DFT results

initially bare diamond(100), with symmetric dimers (2×1), after adsorbing 7.9 HCl per nm², 1.01 nm² slab cell / r²SCAN+rVV10 (remark: from a provisional projection; r2SCAN+rVV10's magnetism here may be an artefact) / bond-averaged H-C ICOHP for added H atoms with C coordination number 1 -8.58 eV / mean H-C bond order (ICOBI) for added H bonded to 1 C 0.88